Relaxed structures from a DFT study of interstitial Li at the P core of the perfect 60° dislocation in GaP (F-43m)

They can include metastable forms and reference structures, such as a clean host or a free molecule. Learned potentials proposed many of the starting structures, and made any amorphous part.

The defect in the dipole's cell (Ga288LiP288, charge +2, net moment 1 μB), relaxed in r2SCAN:
577
Lattice="18.2202 -18.9769 -0.8794 21.7806 18.9769 0.4988 0 0 15.4207" pbc="T T T"
P 23.847 -0.409 -0.214
P 22.118 -3.557 0.009
Ga 17.629 -2.76 -0.007
Ga 24.337 -2.751 0.013
P 20.065 -6.714 0.144
Ga 22.283 -5.926 0.13
P 15.472 -3.593 0.072
Ga 11.163 -3.145 0.12
P 19.852 -16.202 0.186
Ga 15.505 -15.42 0.239
Ga 22.132 -15.397 0.19
P 22.294 -13.028 0.218
Ga 24.562 -12.263 0.243
Ga 17.864 -12.245 0.239
P 17.905 -9.882 0.239
P 24.618 -9.869 0.219
Ga 20.12 -9.082 0.202
P 26.877 -6.64 0.197
Ga 15.637 -5.953 0.197
P 29.165 -3.288 0.18
P 15.653 -13.061 0.294
Ga 13.531 -9.146 0.349
Ga 26.871 -9.061 0.263
P 13.48 -6.815 0.342
Ga 29.131 -5.749 0.26
P 11.328 -9.902 0.469
Ga 31.623 -2.629 0.469
Ga 9.092 -6.161 0.559
P 38.899 -0.416 0.629
P 6.87 -6.793 0.672
P 9.059 -3.856 0.664
P 32.251 -0.309 0.701
Ga 34.563 0.427 0.66
Ga 4.979 -2.745 0.829
P 35.063 2.76 0.798
Ga 33.119 6.76 0.914
P 5.551 -0.416 1.021
Ga 1.175 0.43 1.004
Ga 30.905 3.809 0.959
P 30.894 6.106 1.014
Ga 7.877 0.36 1.073
P 8.489 2.669 1.119
P 28.747 3.005 1.114
Ga 28.661 9.867 1.11
P 10.878 5.81 1.24
Ga 26.496 6.804 1.192
P 13.133 9.101 1.244
P 26.456 9.129 1.207
Ga 10.906 3.382 1.289
P 24.335 5.952 1.307
Ga 13.133 6.684 1.301
P 19.875 9.088 1.332
Ga 15.392 9.89 1.311
Ga 22.091 9.89 1.304
P 15.451 12.279 1.312
P 22.146 12.253 1.33
Ga 24.36 13.069 1.288
P 15.627 2.753 1.44
Ga 24.464 3.603 1.368
P 17.697 5.928 1.371
Ga 19.917 6.723 1.361
Ga 17.724 13.043 1.351
P 17.919 15.41 1.409
P 24.534 15.43 1.367
Ga 20.205 16.219 1.414
P 22.314 2.757 1.461
Ga 17.853 3.562 1.456
P 13.827 -0.458 1.583
Ga 16.029 0.408 1.615
P 20.526 -0.414 1.696
P 27.157 -0.335 1.71
Ga 22.698 0.413 1.675
Li 11.248 -1.092 1.754
P 18.757 -3.564 1.939
Ga 20.948 -2.762 1.908
P 25.571 -3.505 1.984
Ga 14.341 -2.805 1.968
Ga 27.828 -2.649 2.037
Ga 29.071 0.872 1.964
Ga 18.784 -15.398 2.121
Ga 21.188 -12.235 2.146
P 21.24 -9.865 2.132
Ga 23.48 -9.08 2.136
P 16.745 -6.734 2.124
P 23.445 -6.699 2.073
Ga 18.937 -5.927 2.064
Ga 25.682 -5.888 2.101
P 16.543 -16.231 2.153
P 18.951 -13.035 2.16
Ga 14.599 -12.25 2.235
P 27.994 -9.899 2.212
Ga 16.809 -9.091 2.17
P 30.265 -6.605 2.218
P 12.22 -3.679 2.177
P 14.619 -9.91 2.26
Ga 12.351 -6.035 2.256
Ga 10.224 -9.165 2.415
Ga 32.556 -5.877 2.355
P 32.715 -3.491 2.404
P 10.189 -6.851 2.468
Ga 35.064 -2.747 2.462
Ga 5.842 -5.973 2.629
P 35.577 -0.413 2.576
Ga 37.864 0.405 2.565
P 5.938 -3.627 2.725
Ga 8.148 -2.976 2.664
Ga 31.364 0.693 2.67
Ga 34.101 3.642 2.744
P 34.175 5.97 2.821
P 2.223 -0.392 2.92
P 31.899 2.965 2.856
P 8.778 -0.698 2.999
Ga 4.511 0.428 2.95
P 5.009 2.765 2.993
Ga 7.348 3.503 3.045
Ga 29.802 6.834 2.964
P 29.771 9.145 3.017
Ga 27.65 3.763 3.063
P 7.461 5.891 3.059
P 27.607 6.074 3.103
Ga 9.741 6.654 3.146
Ga 23.231 6.743 3.239
P 16.522 9.095 3.247
P 23.185 9.097 3.223
Ga 12.008 9.94 3.152
Ga 25.378 9.912 3.152
P 25.412 12.257 3.198
P 12.185 2.672 3.259
P 25.57 2.808 3.301
Ga 14.436 3.541 3.335
P 14.31 5.917 3.252
P 21.039 5.93 3.293
Ga 16.554 6.718 3.287
Ga 18.764 9.879 3.261
P 18.826 12.248 3.275
Ga 21.066 13.049 3.268
P 21.264 15.412 3.33
Ga 23.508 16.246 3.31
P 19.003 2.76 3.407
Ga 21.193 3.57 3.374
Ga 12.718 0.36 3.505
P 17.181 -0.412 3.587
P 23.847 -0.408 3.641
Ga 19.368 0.408 3.581
Ga 25.98 0.485 3.593
Ga 17.615 -2.758 3.838
P 15.456 -3.592 3.914
P 22.118 -3.556 3.864
Ga 24.336 -2.75 3.869
P 19.854 -16.202 4.039
Ga 22.135 -15.399 4.044
P 20.065 -6.714 3.999
Ga 15.631 -5.949 4.045
Ga 22.283 -5.925 3.985
P 29.165 -3.287 4.035
Ga 15.505 -15.42 4.092
P 15.654 -13.062 4.147
P 22.296 -13.029 4.072
Ga 24.564 -12.264 4.101
Ga 17.864 -12.244 4.093
P 17.906 -9.881 4.093
P 24.619 -9.87 4.075
Ga 20.12 -9.081 4.057
Ga 26.872 -9.06 4.121
P 26.878 -6.64 4.053
Ga 29.132 -5.749 4.116
P 10.704 -0.667 4.132
Ga 13.521 -9.119 4.187
P 13.461 -6.78 4.171
Ga 11.186 -2.965 4.205
P 11.326 -9.893 4.321
Ga 31.623 -2.629 4.324
Ga 9.099 -6.139 4.43
P 6.879 -6.783 4.535
P 38.902 -0.417 4.48
Ga 34.562 0.427 4.514
P 9.093 -3.843 4.552
P 32.25 -0.309 4.555
Ga 4.986 -2.746 4.684
P 35.063 2.76 4.652
Ga 30.906 3.813 4.813
Ga 33.119 6.768 4.767
P 5.536 -0.422 4.879
Ga 7.862 0.337 4.917
Ga 1.181 0.429 4.853
P 30.895 6.109 4.868
P 8.49 2.654 4.973
P 28.748 3.007 4.969
Ga 26.497 6.808 5.047
Ga 28.665 9.876 4.967
Ga 10.907 3.364 5.141
P 10.878 5.802 5.094
P 13.132 9.1 5.1
P 26.46 9.133 5.064
Ga 24.362 13.069 5.143
Ga 24.463 3.605 5.223
P 17.698 5.93 5.227
P 24.336 5.954 5.162
Ga 13.129 6.682 5.159
Ga 19.918 6.724 5.217
P 19.876 9.089 5.188
Ga 15.391 9.889 5.167
Ga 22.092 9.891 5.159
P 15.451 12.279 5.168
P 22.148 12.253 5.185
Ga 17.724 13.042 5.206
P 24.54 15.428 5.218
P 15.63 2.751 5.296
P 22.313 2.758 5.316
Ga 17.85 3.564 5.313
P 17.92 15.41 5.263
Ga 20.206 16.218 5.268
P 13.884 -0.483 5.456
P 20.517 -0.412 5.548
Ga 16.041 0.402 5.485
Ga 22.691 0.413 5.528
P 27.159 -0.333 5.565
P 18.749 -3.562 5.788
P 25.572 -3.504 5.839
Ga 14.358 -2.813 5.837
Ga 20.941 -2.76 5.759
Ga 29.073 0.874 5.819
P 23.445 -6.698 5.928
Ga 18.932 -5.925 5.915
Ga 27.828 -2.649 5.892
P 16.544 -16.233 6.005
Ga 18.784 -15.399 5.973
P 18.951 -13.035 6.013
Ga 21.188 -12.235 5.999
P 21.241 -9.865 5.986
Ga 16.806 -9.089 6.022
Ga 23.48 -9.079 5.991
P 16.74 -6.731 5.974
Ga 25.682 -5.887 5.956
Ga 14.598 -12.244 6.082
P 14.614 -9.901 6.098
P 27.994 -9.904 6.068
P 30.264 -6.607 6.074
Ga 12.372 -6.055 6.127
P 12.272 -3.731 6.096
Ga 32.555 -5.878 6.21
Ga 10.224 -9.165 6.273
P 10.199 -6.856 6.328
P 32.714 -3.492 6.258
Ga 35.062 -2.748 6.315
P 35.577 -0.414 6.429
Ga 37.863 0.403 6.415
Ga 5.839 -5.97 6.488
Ga 8.136 -2.964 6.526
Ga 31.365 0.694 6.525
P 5.931 -3.628 6.587
Ga 34.101 3.644 6.598
P 31.9 2.966 6.71
P 34.175 5.973 6.673
P 2.213 -0.393 6.776
Ga 4.499 0.424 6.804
P 5.006 2.761 6.848
Ga 29.802 6.834 6.819
P 8.775 -0.701 6.863
Ga 7.35 3.489 6.897
Ga 27.65 3.763 6.918
P 7.461 5.883 6.915
P 29.771 9.144 6.873
P 27.607 6.074 6.958
Ga 9.742 6.645 6.999
Ga 12.006 9.938 7.008
Ga 25.377 9.912 7.007
P 12.172 2.633 7.098
P 14.304 5.902 7.106
P 21.038 5.929 7.149
Ga 16.546 6.711 7.142
Ga 23.23 6.743 7.094
P 16.519 9.09 7.102
P 23.184 9.097 7.079
Ga 18.761 9.877 7.115
P 18.825 12.246 7.13
P 25.411 12.255 7.054
Ga 21.065 13.047 7.122
P 25.57 2.808 7.156
Ga 14.414 3.519 7.185
Ga 21.192 3.57 7.23
P 21.264 15.411 7.184
Ga 23.509 16.244 7.161
Ga 12.624 0.278 7.27
P 19.002 2.759 7.263
Ga 19.371 0.408 7.444
Ga 25.979 0.484 7.446
P 17.19 -0.414 7.454
P 23.846 -0.408 7.494
P 22.116 -3.556 7.715
Ga 17.624 -2.759 7.699
Ga 24.335 -2.75 7.722
Ga 22.282 -5.924 7.838
P 15.472 -3.596 7.782
P 19.85 -16.202 7.894
Ga 15.506 -15.422 7.943
Ga 22.131 -15.397 7.895
P 22.293 -13.028 7.926
Ga 17.864 -12.245 7.946
P 17.905 -9.882 7.944
P 24.618 -9.871 7.929
Ga 20.119 -9.081 7.909
P 20.064 -6.714 7.85
P 26.877 -6.641 7.908
Ga 15.636 -5.952 7.904
P 29.165 -3.287 7.891
P 15.654 -13.064 7.993
Ga 24.563 -12.265 7.952
Ga 13.53 -9.145 8.042
Ga 26.871 -9.062 7.974
P 13.479 -6.816 8.028
Ga 29.131 -5.749 7.971
Ga 11.186 -2.957 8.037
P 10.671 -0.688 7.994
P 11.328 -9.9 8.176
Ga 31.623 -2.629 8.179
Ga 9.099 -6.142 8.283
P 38.893 -0.417 8.335
P 6.879 -6.788 8.389
P 9.097 -3.85 8.402
P 32.252 -0.309 8.41
Ga 34.565 0.426 8.369
Ga 4.974 -2.747 8.538
P 35.064 2.76 8.505
Ga 33.119 6.763 8.622
P 5.513 -0.425 8.738
Ga 1.166 0.431 8.705
Ga 30.905 3.81 8.668
P 30.894 6.106 8.723
Ga 7.844 0.314 8.756
P 8.48 2.636 8.831
P 28.748 3.004 8.823
Ga 28.664 9.873 8.822
P 10.877 5.784 8.947
Ga 26.497 6.806 8.902
P 26.458 9.131 8.919
Ga 10.896 3.335 8.975
P 24.335 5.953 9.017
Ga 13.124 6.673 9.009
P 13.13 9.094 8.955
P 19.872 9.085 9.042
Ga 15.388 9.886 9.021
Ga 22.089 9.889 9.014
P 15.449 12.276 9.022
P 22.144 12.25 9.04
Ga 24.357 13.067 8.997
P 15.62 2.738 9.148
Ga 24.464 3.604 9.078
P 17.693 5.923 9.081
Ga 19.913 6.72 9.072
Ga 17.721 13.041 9.06
P 17.916 15.408 9.117
P 24.531 15.425 9.075
Ga 20.201 16.218 9.12
P 22.314 2.758 9.171
Ga 17.841 3.555 9.167
P 13.846 -0.497 9.299
Ga 16.011 0.384 9.339
P 20.527 -0.414 9.404
P 27.156 -0.335 9.419
Ga 22.698 0.413 9.384
P 18.761 -3.565 9.645
Ga 20.949 -2.761 9.616
P 25.57 -3.505 9.693
Ga 14.355 -2.807 9.694
Ga 27.826 -2.65 9.746
Ga 29.072 0.87 9.671
Ga 18.783 -15.399 9.83
P 21.238 -9.864 9.841
Ga 23.478 -9.08 9.845
P 16.748 -6.737 9.829
P 23.443 -6.698 9.782
Ga 18.938 -5.928 9.771
Ga 25.681 -5.888 9.811
P 16.541 -16.229 9.862
P 18.949 -13.035 9.869
Ga 14.603 -12.262 9.935
Ga 21.186 -12.235 9.854
P 14.625 -9.926 9.949
P 27.993 -9.907 9.921
Ga 16.811 -9.095 9.877
P 30.264 -6.608 9.929
P 12.281 -3.773 9.91
Ga 12.378 -6.091 9.967
Ga 10.223 -9.175 10.127
Ga 32.555 -5.878 10.065
P 32.714 -3.492 10.114
P 10.197 -6.867 10.181
Ga 35.063 -2.748 10.172
Ga 5.836 -5.976 10.339
P 35.577 -0.413 10.286
Ga 37.864 0.405 10.274
P 5.926 -3.634 10.438
Ga 8.135 -2.986 10.371
Ga 31.364 0.691 10.378
Ga 34.101 3.639 10.452
P 34.176 5.967 10.528
P 2.192 -0.393 10.629
Ga 4.464 0.432 10.643
P 31.899 2.963 10.565
P 8.752 -0.715 10.732
P 4.998 2.763 10.701
Ga 7.343 3.491 10.743
Ga 29.801 6.828 10.673
P 29.769 9.137 10.727
Ga 27.649 3.759 10.773
P 7.458 5.883 10.768
P 27.606 6.07 10.813
Ga 9.739 6.642 10.845
Ga 23.229 6.741 10.949
P 23.181 9.095 10.933
Ga 12.005 9.936 10.861
Ga 25.374 9.909 10.862
P 25.407 12.252 10.908
P 12.163 2.627 10.96
P 25.569 2.806 11.011
Ga 14.414 3.514 11.037
P 14.3 5.897 10.959
P 21.037 5.928 11.003
Ga 16.544 6.707 10.995
P 16.517 9.086 10.956
Ga 18.758 9.874 10.97
P 18.821 12.244 10.985
Ga 21.06 13.045 10.976
P 21.253 15.409 11.038
Ga 23.494 16.243 11.012
P 19.001 2.757 11.116
Ga 21.191 3.569 11.084
Ga 12.675 0.299 11.162
P 17.198 -0.419 11.298
Ga 19.376 0.406 11.295
Ga 25.98 0.483 11.302
P 23.847 -0.409 11.351
P 15.48 -3.602 11.629
P 22.118 -3.557 11.574
Ga 17.632 -2.761 11.551
Ga 24.336 -2.751 11.579
P 20.064 -6.714 11.709
Ga 22.282 -5.925 11.695
P 29.164 -3.288 11.745
P 19.85 -16.202 11.751
Ga 15.505 -15.42 11.803
Ga 22.13 -15.398 11.751
P 22.293 -13.028 11.782
Ga 24.562 -12.264 11.805
Ga 17.863 -12.245 11.804
P 17.904 -9.882 11.804
P 24.617 -9.87 11.784
Ga 20.119 -9.081 11.767
Ga 26.871 -9.063 11.828
P 26.877 -6.641 11.762
Ga 15.642 -5.96 11.757
Ga 29.131 -5.75 11.825
P 10.702 -0.812 11.762
P 15.652 -13.062 11.857
Ga 13.539 -9.176 11.889
P 13.497 -6.856 11.861
Ga 11.203 -3.092 11.853
P 11.329 -9.909 12.03
Ga 31.623 -2.629 12.034
Ga 9.094 -6.165 12.138
P 6.872 -6.799 12.242
P 38.897 -0.416 12.195
Ga 34.563 0.427 12.225
P 9.08 -3.87 12.259
P 32.251 -0.309 12.265
Ga 4.955 -2.749 12.377
P 35.063 2.76 12.362
Ga 30.905 3.806 12.523
Ga 33.118 6.755 12.476
P 5.477 -0.418 12.57
Ga 7.776 0.317 12.595
Ga 1.172 0.43 12.57
P 30.893 6.102 12.578
P 8.463 2.631 12.68
P 28.747 3.002 12.679
Ga 28.66 9.863 12.675
Ga 10.881 3.351 12.824
P 10.872 5.791 12.8
Ga 26.495 6.801 12.757
P 13.13 9.094 12.809
P 26.454 9.126 12.773
Ga 24.352 13.066 12.849
Ga 24.463 3.602 12.933
P 17.695 5.924 12.936
P 24.333 5.95 12.872
Ga 13.125 6.674 12.862
Ga 19.915 6.72 12.926
P 19.872 9.085 12.897
Ga 15.388 9.885 12.875
Ga 22.088 9.888 12.868
P 22.14 12.25 12.894
P 15.45 12.276 12.878
Ga 17.722 13.041 12.916
P 24.517 15.425 12.924
P 15.625 2.739 13.002
P 22.312 2.756 13.025
Ga 17.846 3.558 13.02
P 17.918 15.409 12.974
Ga 20.203 16.218 12.979
P 13.887 -0.487 13.165
Ga 16.05 0.389 13.186
Ga 22.695 0.411 13.24
P 20.523 -0.414 13.262
P 27.157 -0.336 13.275
P 18.757 -3.565 13.504
P 25.571 -3.506 13.549
Ga 14.38 -2.812 13.541
Ga 20.948 -2.762 13.474
Ga 29.072 0.87 13.529
P 23.444 -6.699 13.638
Ga 18.936 -5.927 13.63
Ga 27.827 -2.65 13.602
P 16.542 -16.23 13.719
Ga 18.783 -15.399 13.687
P 18.95 -13.035 13.725
Ga 21.187 -12.235 13.71
P 21.239 -9.865 13.698
Ga 16.808 -9.093 13.737
Ga 23.479 -9.08 13.7
P 16.744 -6.735 13.691
Ga 25.682 -5.889 13.666
P 12.345 -3.872 13.707
Ga 14.6 -12.251 13.8
P 14.617 -9.911 13.823
P 27.994 -9.904 13.776
P 30.264 -6.607 13.783
Ga 12.408 -6.174 13.807
Ga 32.556 -5.878 13.92
Ga 10.221 -9.187 13.981
P 10.203 -6.879 14.032
P 32.714 -3.492 13.969
Ga 35.063 -2.748 14.028
P 35.576 -0.413 14.142
Ga 37.863 0.405 14.131
Ga 5.822 -5.991 14.189
Ga 8.072 -3.003 14.204
Ga 31.365 0.692 14.236
P 5.88 -3.648 14.284
Ga 34.101 3.641 14.31
P 31.899 2.964 14.421
P 34.175 5.969 14.386
P 8.618 -0.705 14.546
P 2.213 -0.392 14.493
Ga 4.496 0.432 14.518
Ga 29.8 6.824 14.529
P 10.763 -0.966 14.587
P 5.003 2.766 14.56
Ga 7.344 3.497 14.596
Ga 27.649 3.758 14.628
P 7.458 5.887 14.623
P 29.767 9.133 14.581
P 27.604 6.069 14.668
Ga 9.739 6.647 14.702
Ga 12.006 9.938 14.716
Ga 25.371 9.904 14.716
P 12.16 2.678 14.82
P 14.305 5.908 14.815
Ga 23.228 6.739 14.804
P 16.519 9.091 14.812
P 23.179 9.092 14.788
Ga 18.761 9.877 14.826
P 18.824 12.246 14.841
P 25.396 12.246 14.761
Ga 21.064 13.047 14.833
P 25.569 2.805 14.866
Ga 14.432 3.53 14.893
Ga 21.193 3.568 14.939
P 21.036 5.927 14.858
Ga 16.55 6.713 14.851
P 21.261 15.411 14.897
Ga 23.505 16.245 14.874
Ga 12.682 0.381 14.981
P 19.003 2.758 14.971
P 17.194 -0.416 15.161
Ga 19.376 0.408 15.155
Ga 25.98 0.483 15.157
